Computed values

Compound & System & Functional & Remark & Bader effective charge of Li, positive for electron loss [e] & net magnetic moment (spin) [μB] \\
\hline
Li_i in amorphous SnO$_2$ & net charge +1, mean of per-cell minimum-energy sites & r²SCAN & a learned potential made the glass & 0.90 & 0 \\